According to PET-OMAD-S (machine-learned potential), Li₃Ag₈ (space group No. 12) has a θ_D^el of 254.9 K.
At the DFT-PBEsol level, a neutral Ta vacancy in MgTa2N4 (space group Cmcm) (42-atom cell) (remark: doubtful: the moment doesn't fit the electron count, so bands are partly filled on this k-mesh) shows a calculated widest DOS gap near the Fermi level E_F of 0.456 eV and a calculated gap between the highest occupied and lowest unoccupied levels of 0.000 eV.
At the DFT-r2SCAN level, a substitutional Ag impurity at the Pd site in MoSi2-type Ti₂Pd (1 in 9) shows a lattice parameter a of 3.096 angstrom, a cell length c of 10.05 angstrom, an avg. dopant–NN distance (8 neighbors) of 2.765 angstrom and a volume change per atom of 0.800 %.
According to DFT-r2SCAN, Mo substituting for Si in Hf3Si2 (space group P4/mbm) (1 in 12) has a density of states within about 0.4 eV of the Fermi energy of 0.613 states/eV per atom.
At the r2SCAN+rVV10 level, a neutral He interstitial defect in Ti₃Ni₄As₄ (space group No. 121) (33-atom cell, from the pure elements) (remark: doubtful: it includes the strain energy of another functional's geometry) shows an E_form of 0.86 eV.
According to r2SCAN+rVV10, a (100)-oriented surface of Ta₂VO₆ (space group No. 136) (4.8 Å film) (remark: not the ground state) has a net magnetic moment μ of 0.33 Bohr magnetons per atom.
According to HSE06+D3, CuTeSeCl (space group No. 14) has a calculated band gap E_g of 2.02 eV.
According to DFT-PBEsol, a neutral Ti vacancy in Ti4GeSi (space group P4/mcc) (24-atom cell, from the pure elements) has an E_form of 3.86 eV.